Computed values

Q: What does DFT (PBE) give for ε-Ag3Sn(100) surface in Pmmn (4.8 Å film)?
A: The E_vac − E_F is 4.4 eV.

Task: estimate the PET-OMat-S+D3(BJ) (machine-learned potential) result for a sheet of MoSeTe in P63mc (1 layer).
Answer: energy of cleavage 0.6 J/m²

Task: estimate the DFT-LDA result for an atomically thin sheet of Bi5SbTe9 in Cm (1 layer).
Answer: energy of cleavage 0.3 J/m²

Q: What does PET-OMat-S (machine-learned potential) give for the point defect In_Si (site 1 of 2) in ordered Ge1.5Si1.5N4 in C2 (1 in 6)?
A: The substitutional energy is 3.8 eV.

Task: estimate the vdW-DF-C09 result for Pt3Pd2(100) surface in C2/m (8.0 Å film) (remark: doubtful: it includes the strain energy of another functional's geometry).
Answer: γ_surf 2.3 J/m²

Task: estimate the DFT (PBE) result for the (11-20) surface of Li2Zn in R3m (7.1 Å film).
Answer: avg. NN distance r_NN 2.667 Å, film thickness (nucleus to nucleus) 6.913 Å and minimum distance between any two atoms 2.646 Å

Task: estimate the DFT-LDA result for ordered Sn0.5Si0.5O2(010) surface in Cmmm (6.4 Å film).
Answer: electron affinity χ 6.2 eV

Task: estimate the DFT (PBEsol) result for the point defect V_N^{0} (site 3 of 3) in Hf2Zr2N3 in R3m (28-atom cell, from the pure elements).
Answer: ΔE_f 3.5 eV